Simulation summary

Within r²SCAN+D4, BaAuIn3 (I4mm) is found to have a density of states within about 0.4 eV of the Fermi energy of 0.391 states/eV per atom.
A lutetium atom occupying a palladium lattice site (LuPd) in δ-Al$_3$Pd$_2$ (substituted fraction x = 1/12) was studied in optB88-vdW, where its density of states within about 0.4 eV of the Fermi energy equals 0.254 states/eV per atom.
Co substituting for Ni in MnFe4Pt3Ni2 (C2/m) (1 in 6) was studied in GGA-PBEsol, where its density of states within about 0.4 eV of the Fermi energy equals 1.065 states/eV per atom, its DOS spin polarization near E$_F$ equals -6.56 %, its net spin magnetic moment per cell equals 48.65 Bohr magnetons and its maximum local spin moment equals 2.940 Bohr magnetons.
Within vdW-DF, In$_4$Mg$_7$Ca$_3$ (P$\bar{1}$) is found to have a density of states within about 0.4 eV of the Fermi energy of 0.478 states/eV per atom.
A neutral vacant niobium site (VNb) (site 1 of 2) in Nb$_4$GeSe$_8$ (P$\bar{1}$) (supercell size: 26 atoms) was studied in HSE12, where its density of states within about 0.4 eV of the Fermi energy equals 0.189 states/eV per atom.
A hydrogen atom occupying an oxygen lattice site (HO) in matlockite-type EuOCl (substituted fraction x = 1/8) was studied in HSE (remark: doubtful: the run may have ended in a false, metastable or unconverged electronic or spin state), where its density of states within about 0.4 eV of the Fermi energy equals 0.313 states/eV per atom, its DOS spin polarization near E$_F$ equals 100 % and its maximum local spin moment equals 6.133 Bohr magnetons.
AlGa$_3$N$_3$As (Cm) was studied in GGA-PBEsol, where its density of states within about 0.4 eV of the Fermi energy equals 0.070 states/eV per atom.
A neutral vacant tin site (VSn) (4-fold site) in Sn$_3$Rh$_4$Ca$_2$Sb (P$\bar{4}$m2) (supercell size: 30 atoms) was studied in r²SCAN, where its density of states within about 0.4 eV of the Fermi energy equals 0.502 states/eV per atom.
Within BLYP, an iron atom occupying a chromium lattice site (FeCr) in C15 Cr$_2$Nb (Fd$\bar{3}$m) (substituted fraction x = 1/16) is found to have a density of states within about 0.4 eV of the Fermi energy of 1.250 states/eV per atom.
Within r²SCAN-L, HfWTi2C4 (R-3m) is found to have a density of states within about 0.4 eV of the Fermi energy of 0.274 states/eV per atom.
Hf substituting for Zr in ZrNi2Al5 (I4/mmm) (1 in 5) was studied in HSE, where its density of states within about 0.4 eV of the Fermi energy equals 0.232 states/eV per atom.
Within optB88-vdW, a tin atom occupying a hafnium lattice site (SnHf) (13-fold site) in Hf$_5$Te$_4$ (I4/m) (substituted fraction x = 1/15) is found to have a density of states within about 0.4 eV of the Fermi energy of 0.543 states/eV per atom.
Within r²SCAN, Al$_2$Ga$_2$La (I4/mmm) is found to have a density of states within about 0.4 eV of the Fermi energy of 0.420 states/eV per atom.
Within DFT-LDA, TaPtTe5 (Cmcm) is found to have a density of states within about 0.4 eV of the Fermi energy of 0.294 states/eV per atom.
Cu$_5$Pd$_5$B$_2$ (F$\bar{4}$3m) was studied in DFT-LDA, where its density of states within about 0.4 eV of the Fermi energy equals 0.317 states/eV per atom.
Within SOGGA, RuPtNi3Al3 (Amm2) is found to have a density of states within about 0.4 eV of the Fermi energy of 0.608 states/eV per atom.
Within rVV10, a germanium atom occupying a gallium lattice site (GeGa) (site 2 of 3) in Ga$_5$U$_3$ (Cmmm) (10% Ge doping) (remark: doubtful: it relaxed to a cell whose proportions differ from the given one's by over 8%) is found to have a density of states within about 0.4 eV of the Fermi energy of 1.558 states/eV per atom, a DOS spin polarization near E$_F$ of 35.70 %, a net spin magnetic moment per cell of 12.6 Bohr magnetons and a maximum local spin moment of 1.949 Bohr magnetons.
An indium atom occupying a zinc lattice site (InZn) (next to 12 Zn) in Zn$_7$Pd (Fm$\bar{3}$m) (substituted fraction x = 1/28) was studied in r²SCAN+SOC, where its density of states within about 0.4 eV of the Fermi energy equals 0.268 states/eV per atom.
A palladium atom occupying a tungsten lattice site (PdW) in D019 Ir$_3$W (substituted fraction x = 1/6) was studied in HSE, where its density of states within about 0.4 eV of the Fermi energy equals 0.508 states/eV per atom.
Within GGA-PBEsol, a neutral manganese-on-iron antisite defect (MnFe) in Ni$_2$FeMn (P4/mmm) (supercell size: 32 atoms) is found to have a density of states within about 0.4 eV of the Fermi energy of 1.013 states/eV per atom, a DOS spin polarization near E$_F$ of 5.22 %, a net spin magnetic moment per cell of 0.284 Bohr magnetons and a maximum local spin moment of 2.782 Bohr magnetons.
Within GGA-PBEsol, GaCoU (P$\bar{6}$2m) is found to have a density of states within about 0.4 eV of the Fermi energy of 1.494 states/eV per atom, a DOS spin polarization near E$_F$ of 40.30 % and a maximum local spin moment of 1.031 Bohr magnetons.
Within HSE, a neutral vacant manganese site (VMn) (7-fold site) in MnSe (R$\bar{3}$m) (supercell size: 24 atoms) (remark: not the ground state; doubtful: the result may owe much to the strain of another method's geometry) is found to have a density of states within about 0.4 eV of the Fermi energy of 0.244 states/eV per atom and a DOS spin polarization near E$_F$ of 97.32 %.
A neutral Co vacancy in CoAl3 (Cmcm) (24-atom cell) was studied in GGA-PBEsol, where its density of states within about 0.4 eV of the Fermi energy equals 0.342 states/eV per atom.
MoW$_9$Ta$_2$ (I4/mmm) was studied in r²SCAN, where its density of states within about 0.4 eV of the Fermi energy equals 0.374 states/eV per atom.